Simulation summary

PBEsol run on Zr2Sn (space group Pnma, #62), (001)-oriented surface, film 18.2 angstroms in thickness finished: E_vac − E_F = 3.35 eV
HISS run on NiAu5Cu6 (space group Cmmm, #65), (010)-oriented surface, film 5.8 angstroms in thickness (remark: doubtful) finished: E_vac − E_F = 4.72 eV
HISS run on MgRh2Si (space group Cmcm, #63), (001)-oriented surface, film 14.0 angstroms in thickness finished: E_vac − E_F = 3.84 eV
HSE06 run on Ti3Ir2In3 (space group P-62m, #189), (10-10)-oriented surface, film 19.0 angstroms in thickness finished: E_vac − E_F = 4.18 eV
mBEEF run on CrB-type YGe, (110)-oriented surface, film 11.8 angstroms in thickness finished: E_vac − E_F = 2.41 eV
WC run on Sc2W2C3 (space group C2/m, #12), (001)-oriented surface, film 10.3 angstroms in thickness finished: E_vac − E_F = 4.38 eV
r2SCAN run on V3C (space group Pmmn, #59), (100)-oriented surface, film 4.1 angstroms in thickness finished: E_vac − E_F = 4.42 eV
WC run on HfRuSi (space group Pnma, #62), (100)-oriented surface, film 15.9 angstroms in thickness finished: E_vac − E_F = 4.77 eV
HSE06 run on Sn4SbP2 (space group R-3m), (10-11) surface, 10.5 Å film finished: E_vac − E_F = 4.59 eV
LDA run on LaRuSn3 (space group I4mm), (100) surface, 7.1 Å film finished: E_vac − E_F = 4.29 eV
HSE06 run on TiSn2TaS8, neutral missing S atom (next to 1 Sn and 2 Ta) in a sheet, supercell size: 36 atoms (remark: doubtful) finished: E_vac − E_F = 5.44 eV
r2SCAN run on NbW, film, in (010) orientation,, slab thickness ca. 11 Å, Miller indices {100} referred to the underlying cubic lattice finished: E_vac − E_F = 3.89 eV
r2SCAN+SOC run on Mg3La3Pt2Pd (space group P-62m), (10-10) surface, 6.6 Å film finished: E_vac − E_F = 2.69 eV
LDA run on Ca3Y (space group P4/nmm), (101) surface, 11.1 Å film finished: E_vac − E_F = 2.87 eV
BLYP run on IrNiSi (space group F-43m, #216), (110)-oriented surface, film 3.8 angstroms in thickness finished: E_vac − E_F = 4.84 eV
PBEsol run on CrNi2 (space group I4/mmm), (001) surface, 16.0 Å film finished: E_vac − E_F = 4.57 eV
HSE06 run on Mg3La3PdIn2, film, in (10-10) orientation,, slab thickness of about 13 Å, surface indexed in the ordered cell finished: E_vac − E_F = 3.04 eV
r2SCAN+SOC run on Hf4SiP (space group P4/mcc, #124), (101)-oriented surface, film 4.0 angstroms in thickness finished: E_vac − E_F = 3.52 eV
OFR2 run on Ba2ScO4 (space group I4/mmm, #139), (001)-oriented surface, film 6.6 angstroms in thickness finished: E_vac − E_F = 3.93 eV
vdW-DF-C09 run on Sr3YZn4 (space group P4/mmm, #123), (110)-oriented surface, film 7.9 angstroms in thickness finished: E_vac − E_F = 1.69 eV
r2SCAN run on YRhNiB2C (space group I-4m2), (100) surface, 7.2 Å film finished: E_vac − E_F = 4.17 eV
LDA run on Pd5Se (space group C2/m, #12), (010)-oriented surface, film 6.5 angstroms in thickness finished: E_vac − E_F = 5.32 eV
BLYP run on Nb3MoRu2, film, in (010) orientation,, approx. thickness: 13 Å, orientation: {110} (parent cubic basis), substitution: Ir for outermost Ru finished: E_vac − E_F = 3.73 eV
vdW-DF3-opt1 run on ZrRh3Ge2 (space group P63/mmc, #194), (10-10)-oriented surface, film 7.3 angstroms in thickness finished: E_vac − E_F = 4.87 eV